Ca2Ni2In in Cmmm; r2SCAN meta-GGA; width of the photon-energy range with hyperbolic dispersion: 0.00 eV; average interband contribution to Im(ε) in the 800–2500 nm range: 27
Co8Cu intermetallic in I4/mmm, no. 139; r2SCAN meta-GGA; width of the photon-energy range with hyperbolic dispersion: 0.00 eV; average interband contribution to Im(ε) in the 800–2500 nm range: 34
palladium telluride PdTe5 in P2/m, no. 10; r2SCAN+rVV10; width of the photon-energy range with hyperbolic dispersion: 0.18 eV; average interband contribution to Im(ε) in the 800–2500 nm range: 65
La3Ag4Zn2 intermetallic in C2/m, no. 12; r2SCAN meta-GGA; width of the photon-energy range with hyperbolic dispersion: 0.00 eV; average interband contribution to Im(ε) in the 800–2500 nm range: 45
Pd4Zn8In intermetallic in Pmm2, no. 25; r2SCAN meta-GGA; width of the photon-energy range with hyperbolic dispersion: 0.00 eV; average interband contribution to Im(ε) in the 800–2500 nm range: 48
LaCu2AlSn intermetallic in P4/nmm, no. 129; r2SCAN meta-GGA; width of the photon-energy range with hyperbolic dispersion: 0.00 eV; average interband contribution to Im(ε) in the 800–2500 nm range: 24
Y2ScCu6 intermetallic in P6/mmm, no. 191; r2SCAN meta-GGA; width of the photon-energy range with hyperbolic dispersion: 0.00 eV; average interband contribution to Im(ε) in the 800–2500 nm range: 42
ScHf2Zr4Ti in P4/mmm; r2SCAN meta-GGA; width of the photon-energy range with hyperbolic dispersion: 0.00 eV; average interband contribution to Im(ε) in the 800–2500 nm range: 39
La2Mg4NiRu in Amm2; r2SCAN meta-GGA; width of the photon-energy range with hyperbolic dispersion: 0.00 eV; average interband contribution to Im(ε) in the 800–2500 nm range: 39
Mg2Ir3PtSn4 intermetallic in P-4m2, no. 115; r2SCAN meta-GGA; width of the photon-energy range with hyperbolic dispersion: 0.00 eV; average interband contribution to Im(ε) in the 800–2500 nm range: 28
La3Mg3PtAu2 intermetallic in P-62m, no. 189; r2SCAN meta-GGA; width of the photon-energy range with hyperbolic dispersion: 0.00 eV; average interband contribution to Im(ε) in the 800–2500 nm range: 35
Rh2CuZn8 intermetallic in Immm, no. 71; r2SCAN meta-GGA; width of the photon-energy range with hyperbolic dispersion: 0.00 eV; average interband contribution to Im(ε) in the 800–2500 nm range: 52
Mg5Ni in Pmma; r2SCAN meta-GGA; width of the photon-energy range with hyperbolic dispersion: 0.00 eV; average interband contribution to Im(ε) in the 800–2500 nm range: 57
Ni2PtBi6 in P-31m; r2SCAN+rVV10; width of the photon-energy range with hyperbolic dispersion: 0.00 eV; average interband contribution to Im(ε) in the 800–2500 nm range: 57
ZnSn4 intermetallic in I4/mmm, no. 139; r2SCAN meta-GGA; width of the photon-energy range with hyperbolic dispersion: 0.00 eV; average interband contribution to Im(ε) in the 800–2500 nm range: 54
LaHfTiIr2 intermetallic in I-4m2, no. 119; r2SCAN meta-GGA; width of the photon-energy range with hyperbolic dispersion: 0.00 eV; average interband contribution to Im(ε) in the 800–2500 nm range: 28